Simulation summary

compound & symmetry & system & method & remark & ΔE$_{sub}$ [eV] \\
\hline
rock-salt titanium(IV) carbide & Fm$\bar{3}$m, No. 225 & Hf$_{Ti}$ center, substituted fraction x = 1/16 & DFT (PBE) & doubtful: it includes the strain energy of another functional's geometry & 0.15 \\
trigonal As3 B1 Ga1 In1 & P3m1, No. 156 & Se$_{As}$ center (next to 3 B and 1 Ga), substituted fraction x = 1/12 & PET-OMat-S (machine-learned potential) & - & -0.54 \\
rhombohedral ordered GaP$_{0.75}$As$_{0.25}$ & R3m, No. 160 & Ge$_{P}$ center (site 1 of 3), substituted fraction x = 1/12 & MACE-MPA-0 (machine-learned potential) & - & 1.07 \\
InSc3N4 & Pmm2 & Hg substituting for Sc (site 3 of 3), under +2% of biaxial strain in the (001) plane ({10-10} on the underlying hexagonal axes), 1 in 12 & DFT (PBE) & - & 6.99 \\